DFT results

We ran r²SCAN with a full core hole on an O atom (neighbours Ga at 1.85 Å (which has 4 O), Zn at 2.05 Å (5 O), In at 2.16 Å (5 O), Zn at 2.23 Å (4 O)) in InGaZnO₄ (amorphous) (defect-free, quenched sample 4, 1 eV broadening, energy scale calibrated to ZnO's measured peak) (remark: such values missed their lab check; a learned potential made the glass) and found that its O K-edge absorption threshold (taken at a cross-section of 0.25 Mb) is 532.32 eV, its absorption-weighted mean photon energy ⟨E⟩ at the O K edge from 528 to 548 eV is 538.30 eV, its position of the 1st of 2 absorption peaks at the O K edge is 534.8 eV and its energy position of oxygen K-edge XANES peak 2 of 2 is 542.3 eV.